DFT results

[linear response in PBEsol] La3 Ni1 Pt4 in P6̄: electron-phonon coupling parameter λ_el-ph = 0.29
[linear response in r2SCAN] H1 Mg1 Pd1 in P4/mmm: electron-phonon coupling parameter λ_el-ph = 0.46
[linear response in r2SCAN] ScZrMoTc3 in R3m: electron-phonon coupling parameter λ_el-ph = 0.89
[linear response in PBEsol] Li1 Lu1 Tl2 in Fm3̄m: electron-phonon coupling parameter λ_el-ph = 0.26